Simulation summary

BaSrZn6In (P3m1) / DFT-PBEsol / bulk elastic modulus 48 GPa
TaWCr2 (P4/mmm) / PET-OMat-S (machine-learned potential) / bulk elastic modulus 245 GPa
Ga6Al2AsSb7 (Cm) / MACE-MPA-0 (machine-learned potential) / bulk elastic modulus 51 GPa
antiperovskite Sr3NSb (Pm-3m) / DFT (LDA) / bulk elastic modulus 57 GPa